First-principles data

* entrance-channel complex of the gas-phase MoCl₄ + H₂O → MoH(OH)Cl₄ oxidative addition, triplet: ωB97X-D3(BJ) entropy change from the isolated reactants at 298 K and 1 bar -127.7 J/(mol K), q_Hirshfeld (first reactant fragment) -0.18 e, summed atomic spin populations Σρ_spin of the reactant 1 fragment 1.97
* entrance-channel complex of the gas-phase Ru(CO)₃ + NH₃ → RuH(NH₂)(CO)₃ oxidative addition, singlet: ωB97X-D3(BJ) entropy change from the isolated reactants at 298 K and 1 bar -143.1 J/(mol K), q_Hirshfeld (first reactant fragment) -0.25 e
* the reactant complex of the gas-phase oxidative addition RhCl(CO) + NH3 → RhH(NH2)Cl(CO), triplet: ωB97X-D3(BJ) entropy change from the isolated reactants at 298 K and 1 bar -116.0 J/(mol K), q_Hirshfeld (first reactant fragment) -0.18 e, summed atomic spin populations Σρ_spin of the reactant 1 fragment 1.90
* reactant complex of the gas-phase reaction Ru(cyclo[CHCHCHCHN])(EtCp) + Si(OH)(OSiH3)3 → Ru(EtCp)(OH) + Si(OSiH3)3(cyclo[NCHCHCHCH]), singlet; second reactant: a molecular model of a lone silanol; surface modeled: silica: ωB97X-D3(BJ) entropy change from the isolated reactants at 298 K and 1 bar -206.7 J/(mol K), q_Hirshfeld (first reactant fragment) 0.15 e